Simulation summary

hybrid DFT (HSE06) gives a neutral missing Al atom (v_Al) (site 2 of 4) in Al8Zr3Y in No. 156 (36-atom supercell) a DOS near EF (about ±0.4 eV) of 0.447 states/eV per atom.
revTPSS predicts that a neutral missing Rh atom (v_Rh) in Rh3Ru in No. 221 (32-atom supercell) has a DOS near EF (about ±0.4 eV) of 1.272 states/eV per atom.
TM predicts that Sc6SiSe5 in No. 12 has a DOS near EF (about ±0.4 eV) of 0.461 states/eV per atom.
hybrid DFT (HSE06) gives Pd substituting for Pt (site 2 of 3) in Pt5Cu3 in R-3m (20% Pd) a DOS near EF (about ±0.4 eV) of 0.448 states/eV per atom.
mBEEF predicts that MoTiGe in No. 62 has a DOS near EF (about ±0.4 eV) of 0.507 states/eV per atom.
DFT (PBEsol) gives AlPt6Hf in No. 123 a DOS near EF (about ±0.4 eV) of 0.470 states/eV per atom.
DFT (r2SCAN) gives RuFeP2 in Pmc21 a DOS near EF (about ±0.4 eV) of 0.343 states/eV per atom, a spin polarization P close to the Fermi level of -23.02 % and a maximum site-projected spin moment of 0.422 μ_B.
DFT (r2SCAN) predicts that neutral antisite Nb on the Ir sublattice (Nb_Ir) in RhIrNb2 in No. 123 (32-atom supercell) has a DOS near EF (about ±0.4 eV) of 0.725 states/eV per atom.
WC predicts that a neutral La self-interstitial (La_i) in Co10HfLa in No. 47 (24-atom supercell) has a DOS near EF (about ±0.4 eV) of 1.365 states/eV per atom, a spin polarization P close to the Fermi level of -59.59 %, a M_tot per cell of 23.81 μ_B and a maximum site-projected spin moment of 1.485 μ_B.
r2SCAN+rVV10 predicts that NiMnSe4 in No. 12 has a DOS near EF (about ±0.4 eV) of 0.421 states/eV per atom, a spin polarization P close to the Fermi level of -1.15 % and a maximum site-projected spin moment of 3.190 μ_B.
hybrid DFT (HSE06) predicts that a neutral missing Hf atom (v_Hf) in Hf6N2O in No. 162 (27-atom supercell) has a DOS near EF (about ±0.4 eV) of 0.432 states/eV per atom.
DFT (r2SCAN) predicts that Al substituting for Pb in Zr5Pb3Sb in P63/mcm (1 in 12) has a DOS near EF (about ±0.4 eV) of 0.491 states/eV per atom.
DFT (r2SCAN) gives a neutral missing Cu atom (v_Cu) (5-fold site) in Cu3AgSr2Sb4 in No. 115 (30-atom supercell) a DOS near EF (about ±0.4 eV) of 0.346 states/eV per atom.
DFT (PBEsol) gives a neutral Ag-on-As antisite in Ag3AsSe4 in P-43m (32-atom cell) a DOS near EF (about ±0.4 eV) of 0.537 states/eV per atom.
hybrid DFT (HSE06) predicts that a Bi-on-Si substitution (Bi_Si) (next to 1 Co, 7 Sc and 1 Si) in CoSc2Si2 in No. 12 (x_Bi = 12.5%) has a DOS near EF (about ±0.4 eV) of 0.431 states/eV per atom.
hybrid DFT (HSE06) predicts that a neutral Sb-on-Sc antisite (3-fold site) in Sc3C2Sb in P63/mmc (36-atom cell) has a DOS near EF (about ±0.4 eV) of 0.296 states/eV per atom.
DFT (LDA) predicts that TiNi4Cu3 in Fmmm has a DOS near EF (about ±0.4 eV) of 0.627 states/eV per atom.
hybrid DFT (HSE06) predicts that OsV in No. 221 (remark: doubtful: a missing or small moment may come from starting with too little spin, or none) has a DOS near EF (about ±0.4 eV) of 0.959 states/eV per atom.
DFT (PBEsol) predicts that ScHfRuIr in Imm2 has a DOS near EF (about ±0.4 eV) of 0.311 states/eV per atom, a shear modulus (VRH average) of 94.97 GPa, an E_VRH of 245.9 GPa, a Poisson's ratio (Voigt–Reuss–Hill average) of 0.294, an isotropic aggregate VP of 4.989 km s⁻¹ and a polycrystalline transverse sound velocity of 2.693 km s⁻¹.
DFT (r2SCAN) gives Si substituting for V in V2AlC MAX phase in P63/mmc (1 in 16) a DOS near EF (about ±0.4 eV) of 0.523 states/eV per atom.
hybrid DFT (HSE06) predicts that Ni5Ga6 in C2/m has a DOS near EF (about ±0.4 eV) of 0.297 states/eV per atom.
DFT (LDA) predicts that MgYScPd3 in I4/mmm has a DOS near EF (about ±0.4 eV) of 0.514 states/eV per atom and a mixing enthalpy with respect to P4/mmm MgSc2Pd3 and P4/mmm MgY2Pd3 of 19.26 meV/atom.
r2SCAN+SOC gives a C-on-N substitution (C_N) in InZr2N MAX phase (1 out of 8) a DOS near EF (about ±0.4 eV) of 0.387 states/eV per atom.
rev-vdW-DF2 predicts that a neutral missing Ga atom (v_Ga) in GaZnBa in No. 62 (24-atom supercell) has a DOS near EF (about ±0.4 eV) of 0.591 states/eV per atom.